With r2SCAN+rVV10, we obtain for the band of the O-H stretch of hydrogen-bonded OH bonded to Si (the higher in wavenumber of 2 such; one mode per cell) at the reacting site before the step O-H* + Si(nPr)(OMe)3 → O-Si(OMe)3* + C3H8 on OH-terminated amorphous SiO$_{2}$ (4.1 OH nm⁻²) (1.5 nm² surface cell) (remark: such values missed their lab check in r2SCAN+rVV10; one small patch, and a learned potential made the glass) a ν̃_harm of 3604 1/cm and a harmonic freq. (deuterated, H → D) of 2624 1/cm.
Calculations on a Ga atom (neighbours O at 1.88, 1.91, 1.96, 2.01 and 2.04 Å; nearest metal Ga at 2.86 Å; 4.31 Å from the defect) at an O vacancy (charge +1; the missing O was bonded to 2 Ga and 1 Zn; nearest metals Ga at 1.8 Å, Zn at 1.9 Å, Ga at 2.2 Å, Ga at 2.7 Å and Zn at 3.3 Å) in amorphous Ga-Zn oxide (Ga:Zn = 2:1) with r²SCAN (remark: not checked against measurements; a learned potential made the glass; this method's Ga and In couplings were 30 to 70% too small in two measured radicals; the isotropic part lacks core polarization; this form is never the stable one in HSE06) yield an isotropic hyperfine parameter for ⁶⁹Ga of 99.0 MHz, a principal value of A(⁶⁹Ga) with the smallest magnitude of 95.0 MHz, a gallium-69 principal hyperfine parameter A of intermediate magnitude of 95.0 MHz and a principal ⁶⁹Ga HFCC (largest in magnitude) of 105 MHz.
With r2SCAN on r2SCAN+rVV10 geometries, we obtain for a surface O atom (bonded to 3 La, and to Si of the adsorbate; 0.4 Å above the adsorbate-free surface's top heavy atom) beside reacted SiMe3Cl (split into C3H9Si (on O) and Cl (on La)) on hexagonal La$_{2}$O$_{3}$ with a bare (0001) surface (coverage 0.83 × 10¹⁴ cm⁻²) (remark: other products may be lower; a little less sure, as it converged slowly) a final-state Bader charge of O, including the core-hole charge of -0.92 e.
Calculations on gas-phase ligand exchange between ZrF$_{4}$ and SiH(CH$_{3}$)$_{3}$ to form ZrHF$_{3}$ and SiF(CH$_{3}$)$_{3}$ with PBE0-D3(BJ)//ωB97X-D3(BJ) (remark: not checked against measurements) yield an enthalpy of reaction at 298 K of 69.0 kJ/mol.
With RPBE//rev-vdW-DF2, we obtain for the dissociation of adsorbed CH$_{3}$CH$_{2}$I into adsorbed C$_{2}$H$_{5}$ and I on Cl-precovered Ir(111) (7.8 Cl atoms per nm²) (supercell area of 1.03 nm²) (remark: the layer rearranges into a higher form than its reference, and a lower one may exist; the barrier may be too high, as the path starts above the reactants' lowest state; the search may have missed a lower arrangement of the layer; a lower path, on which other bonds change too, may exist) a transition-state energy relative to the separately adsorbed products of 1.70 eV.
With RPBE + transition-state theory with a kT/h prefactor, we obtain for a Si₂Ge≡Ge• centre near the SiO$_{2}$/relaxed Si$_{0.5}$Ge$_{0.5}$(001) interface (0.5 Å into the Si0.5Ge0.5 from interface 2, total charge 0, reaction: Ge-H + NH3 → Ge-NH2 + H2) (remark: one path at one site in one model; an end point may not be fully relaxed; not checked against measurements) a log10 k_−1 (k_−1 in s⁻¹, reverse step, ZPE-corrected) at 125 °C of 10.6 and a log10 k_−1 (k_−1 in s⁻¹, reverse step, ZPE-corrected) at 400 °C of 11.8.
With HSE06 ΔSCF on r2SCAN geometries, we obtain for a Zn atom (with a share of the trapped electrons; neighbours O at 1.95, 2.10 and 2.12 Å; nearest metal Zn at 2.51 Å; 2.79 Å from the defect) at interstitial H (charge -1; as a hydroxyl; nearest metals Zn at 2.4 Å, Zn at 2.4 Å, Zn at 2.5 Å, Ga at 2.6 Å and Zn at 2.8 Å) in amorphous oxide of Ga and Zn in the atomic ratio 1:5 (remark: not checked against measurements; a learned potential made the glass; metals trap two of the electrons, and in HSE06 such forms are almost never as stable as charge +1; without the cell's charged background, about 0.2 eV higher per unit of positive charge) a Zn 2p binding energy relative to the average for zinc in the defect-free film of -0.05 eV.
Calculations on Lu on Hf's site next to a vacancy of O in monoclinic HfO2 [P21/c] (on the O site with 3 Hf neighbours at a mean 2.08 Å, net spin 0 μB at charge -1 and 1 μB at charge -2) with HSE06 (remark: the pair isn't bound at some charges; from an extrapolated curve; such values missed their lab check) yield a ΔE$_{rel}$ at q = -2, initial geometry q = -1 of 0.71 eV and a Huang–Rhys factor in charge state -2, starting from the geometry of charge state -1 of 17.
Calculations on an ordered monolayer of the thiol C12H26S (R-SH → RS* + H*, R = dodecyl, H* on a surface anion) on unmodified RuO$_{2}$ (110) surface (2.55 molecules/nm², 1 per cell) with rev-vdW-DF2 (remark: this kind of calculation missed its lab check; r2SCAN+rVV10's magnetism here may be an artefact; such changes were mostly too negative; without spin, though the layer may be magnetic) yield a work function shift ΔΦ on coating of -0.85 eV.
With LAK ΔSCF on r2SCAN geometries, we obtain for a Ti atom (bonded to 1 H at 1.76 Å and 6 N at 2.12 to 2.20 Å; bonded to the added H; 4.2 Å into the electrode from the electrode's outer plane against the amorphous HfO2) at interstitial H (3.2 Å into the electrode from the electrode's outer plane against the amorphous HfO2) in a stack of HfO$_{2}$/SiO$_{2}$ (both amorphous) between (001)-oriented TiN electrodes with O added at an areal density of 1.7 nm⁻² (remark: atoms' shifts narrowly missed their lab check; one small model of the interface; the stack has a lower, rebuilt form) a Fermi-level-referenced Ti 2p3/2 binding energy (calibrated with one measured line) of 454.86 eV and a Ti 2p binding energy shift with respect to the average peak position within the electrode without the defect of -0.14 eV.
Calculations on $\mathrm{Pt_{i}}$ in Te-I with HSE06 (remark: this charge state isn't settled) yield a nearest-neighbour Pt–Te distance, charge state +2 of 2.53 angstrom and a nearest-neighbour Pt–Te distance, charge state 0 of 2.54 angstrom.
With PBEsol on r2SCAN geometries, we obtain for $\mathrm{Re_{i}}$ in RuSi [Pm$\bar{3}$m] (remark: not checked against measurements; it pushes an atom of Ru off its site) a solution energy of Re relative to bulk Re of 7.79 eV.